We ran DFT (PBEsol) on Cd₄SSe₂Te (Pmm2) and found that its distance from selenium to the furthest atom in its first coordination sphere is 2.646 Å.

When GaIn₃Se₄ (Cm) (uniaxial strain ε = +1.2% along [010]) is calculated with PBE+D3(BJ), the distance from selenium to the furthest atom in its first coordination sphere is 2.681 Å and the average Poisson strain is -0.329 %.

We ran r2SCAN meta-GGA on SnGeS3Se (Ima2) (+3% biaxial strain in the (001) plane) and found that its distance from selenium to the furthest atom in its first coordination sphere is 2.694 Å and its strain component in the direction normal to (001) is -1.165 %.

When Pb₂SiSe₄ (P2₁/c) (uniaxial strain ε = +3% along [001]) is calculated with r2SCAN meta-GGA, the distance from selenium to the furthest atom in its first coordination sphere is 2.291 Å and the average Poisson strain is -1.039 %.

When Pb₄SSe₂Te (C2/m) (uniaxial strain ε = -1% along [010]) is calculated with DFT (PBEsol), the distance from selenium to the furthest atom in its first coordination sphere is 3.075 Å and the average Poisson strain is 0.328 %.

When Cd2Hg3Se2Te3 (Imm2) (+1.5% biaxial strain in the (001) plane) is calculated with DFT (PBEsol), the distance from selenium to the furthest atom in its first coordination sphere is 2.706 Å and the strain component in the direction normal to (001) is -2.211 %.

We ran r2SCAN+rVV10 on VMo₃Se₄Te₄ (Cm) (uniaxial strain ε = +1% along [100]) and found that its distance from selenium to the furthest atom in its first coordination sphere is 2.543 Å and its average Poisson strain is -0.102 %.

We ran r2SCAN meta-GGA on enargite-type Cu₃PSe₄ (+1% isotropic strain within the (100) plane) and found that its distance from selenium to the furthest atom in its first coordination sphere is 2.436 Å and its strain component in the direction normal to (100) is -0.805 %.

When WNbS₃Se (C2/m) (+0.75% isotropic strain within the (100) plane) is calculated with PBE+D3(BJ), the distance from selenium to the furthest atom in its first coordination sphere is 2.578 Å and the strain component in the direction normal to (100) is -0.183 %.

When TaHfSe₄ (P2/m) (-1.2% isotropic strain within the (100) plane) is calculated with PBE+D3(BJ), the distance from selenium to the furthest atom in its first coordination sphere is 2.645 Å and the strain component in the direction normal to (100) is 0.490 %.

We ran r2SCAN+rVV10 on PtHfSe₄ (C2/m) (+1% isotropic strain within the (100) plane) and found that its distance from selenium to the furthest atom in its first coordination sphere is 2.676 Å and its strain component in the direction normal to (100) is -0.774 %.

When Mo₂NbSe₄ (C2/m) (uniaxial strain ε = +2% along [001]) is calculated with DFT (PBEsol), the distance from selenium to the furthest atom in its first coordination sphere is 2.731 Å and the average Poisson strain is -0.624 %.

We ran r2SCAN+D3(BJ) on Ga₆Al₂Te₃Se₃S₂ (Pm) (external pressure of 3 GPa) and found that its distance from selenium to the furthest atom in its first coordination sphere is 2.500 Å and its (V − V0)/V0 is -7.852 %.

When Zn₅SSe₃Te (Imm2) (-0.8% isotropic strain within the (001) plane) is calculated with DFT (PBE), the distance from selenium to the furthest atom in its first coordination sphere is 2.485 Å and the strain component in the direction normal to (001) is 0.903 %.

When Mo₂Se₃Te (Imm2) (-0.75% isotropic strain within the (010) plane) is calculated with PBE+D3(BJ), the distance from selenium to the furthest atom in its first coordination sphere is 2.536 Å and the strain component in the direction normal to (010) is 0.342 %.

When WMoSe4 (C2/m) (-3% uniaxial strain along [010]) is calculated with PBE+D3(BJ), the distance from selenium to the furthest atom in its first coordination sphere is 2.541 Å and the average Poisson strain is 0.508 %.